Computed values

Zr5Te6 (P-3m1), Lu substituting for Zr (site 1 of 4), 1 in 15
functional: HSE12s
density of states N(E) averaged over approximately EF ± 0.4 eV: 0.491 states/eV per atom

Nb3MoN4 (Amm2, no. 38)
functional: MACE-MPA-0 (machine-learned potential)
G_VRH: 164.4 GPa
aggregate Young's modulus Y (VRH): 433.5 GPa
Poisson's ratio (Voigt–Reuss–Hill average): 0.319

Y3NiGa3Si2 (P-62m, no. 189)
functional: DFT (PBEsol)
C33: 183.8 GPa
C44: 91.37 GPa
Poisson's ratio (Voigt–Reuss–Hill average): 0.245
longitudinal sound velocity vl (polycrystalline): 5.350 km/s
polycrystalline transverse sound velocity: 3.107 km/s
Debye temperature from elastic constants: 390.4 K

In3GaPSb3 (R3m, no. 160), Se-for-P substitution, substitution level 1/4
functional: r2SCAN meta-GGA
substitution energy: -0.28 eV

Ag3AsS4 (Pmn21, no. 31), (100) surface plane, 3.9-Å-thick slab
functional: HSE06 hybrid DFT
⟨dNN⟩: 2.248 Å
slab thickness between the outermost nuclei: 3.691 Å
shortest interatomic distance: 2.125 Å

BaPdAgZn (R3m, no. 160), (11-20) surface plane, 6.7-Å-thick slab
functional: OFR2
density of states N(E) averaged over approximately EF ± 0.2 eV: 0.374 states/eV per atom

MgNb2Ir3 (P4/mmm), (101) surface, 11.3 Å film
functional: mBEEF
remark: doubtful: it includes the strain energy of another functional's geometry
surface formation energy: 2.47 J/m2

zircon-type LuVO4 (I41/amd, no. 141), (100) surface plane, 10.5-Å-thick slab
functional: HSE06 hybrid DFT
IP: 8.42 eV

ordered FrBr0.8I0.2 (Immm, no. 71), (100) surface plane, 7.9-Å-thick slab
functional: DFT (PBEsol)
IP: 5.12 eV

GaAlPSb (P2/m)
functional: PET-OMat-S+D3(BJ) (machine-learned potential)
lowest zone-centre optic mode frequency (negative when imaginary): 13.13 cm^-1

stannite Cu2ZnGeSe4 (I-42m, no. 121), Pd-for-Cu substitution, substitution level 1/8
functional: PBEsol+DMFT
largest paramagnetic-state d-shell local moment at long times: 0.023 μ_B
max. d-shell μ_inst: 0.462 μ_B

L21 TiCu2Al, Hg-for-Al substitution, substitution level 1/8
functional: HSE12s
density of states N(E) averaged over approximately EF ± 0.4 eV: 0.291 states/eV per atom